Calculated properties

When the point defect V_Al⁰ (site 1 of 2) in In2AlN3 in R3 (24-atom cell) is calculated with HLE16, the net spin moment of the cell is 3.004 μB and the largest spin moment on one atom is 0.717 μB.
When the point defect Ag_W⁰ (4-fold site) in YAgW2O8 in C2/m (24-atom cell) is calculated with N12, the net spin moment of the cell is 0.999 μB and the largest spin moment on one atom is 0.227 μB.
We ran r2SCAN on a neutral Zn vacancy (site 2 of 3) in MgZn7O8 in I-42m (32-atom cell) and found that its net spin moment of the cell is 2 μB and its largest spin moment on one atom is 0.403 μB.
We ran vdW-DF-cx on the point defect Sn_Mg⁰ (13-fold site) in Mg6CoSn2 in P-62m (27-atom cell) (remark: doubtful) and found that its net spin moment of the cell is 1.549 μB.
We ran LDA on the point defect Ti_Al (site 3 of 5) in InAl5Sb6 in Pm (1 in 10) and found that its net spin moment of the cell is 0.999 μB and its largest spin moment on one atom is 0.817 μB.
We ran r2SCAN+rVV10 on the point defect Fe_Pt in 1T-PtS2 (16.7% Fe) (remark: doubtful: the moment doesn't fit the electron count, so bands are partly filled on this k-mesh) and found that its net spin moment of the cell is 1.559 μB and its largest spin moment on one atom is 1.582 μB.
When a neutral Ga vacancy (site 1 of 2) in Ga3AlB4N8 in Cm (32-atom cell) is calculated with rVV10 (remark: doubtful: the moment doesn't fit the electron count, so bands are partly filled on this k-mesh), the net spin moment of the cell is 2.506 μB and the largest spin moment on one atom is 0.398 μB.
When the point defect Li_i⁰ in CsLaPbF6 in P3 (27-atom cell) is calculated with PBEsol, the net spin moment of the cell is 1 μB and the largest spin moment on one atom is 0.123 μB.
We ran PBEsol on the point defect V_Br⁰ in BaCa2Br6 in P-31m (27-atom cell) and found that its net spin moment of the cell is 1 μB and its largest spin moment on one atom is 0.071 μB.
We ran PBEsol+D3(BJ) on the point defect V_Zn⁰ (site 2 of 2) in MgZn2S3 in P6_3mc (36-atom cell) (remark: doubtful: the moment doesn't fit the electron count, so bands are partly filled on this k-mesh) and found that its net spin moment of the cell is 1.75 μB and its largest spin moment on one atom is 0.376 μB.
We ran PBEsol on the point defect As_Se in Zn2OSe in I-42d (1 in 8) (remark: doubtful: the moment doesn't fit the electron count, so bands are partly filled on this k-mesh) and found that its net spin moment of the cell is 0.853 μB and its largest spin moment on one atom is 0.198 μB.
When the point defect Ir_Ge in beta-Ge3N4 in P6_3/m (1 in 18) is calculated with r2SCAN+rVV10, the net spin moment of the cell is 1 μB and the largest spin moment on one atom is 0.369 μB.
We ran r2SCAN+rVV10 on the point defect Se_O (next to 1 Ni and 2 W) in wolframite NiWO4 (1 in 16) (remark: not the ground state) and found that its net spin moment of the cell is 8 μB and its largest spin moment on one atom is 1.690 μB.
We ran HSE06 on Fe substituting for Ni (site 2 of 3) in Sr2Ni4Ga3Sn in C222 (1 in 12) (remark: doubtful) and found that its net spin moment of the cell is 5.882 μB.
When the point defect Ni_Al in zincblende AlN (1 in 27) is calculated with r2SCAN+rVV10, the net spin moment of the cell is 3 μB and the largest spin moment on one atom is 1.740 μB.
We ran r2SCAN+D3(BJ) on Cd substituting for Ag in AgSe2O5 in P-1 (1 in 4) and found that its net spin moment of the cell is 1 μB and its largest spin moment on one atom is 0.383 μB.